Calculated properties

Formula, Symmetry, Case, Theory, Remark, Result
intermetallic WNb3, "P4/mmm, no. 123", "(100) biaxial strain, ε = -0.8%", PET-OMat-S (machine-learned potential), -, E_strained − E_unstrained 0.935 meV/atom; average in-plane stress (σxx + σyy)/2 (tensile > 0) -1.006 GPa
ordered TaAs1.5P0.5, "Cm, no. 8", uniaxial strain ε = +2% along [001], PET-OMat-S (machine-learned potential), without LO-TO splitting, highest Γ-point phonon frequency 317 cm^-1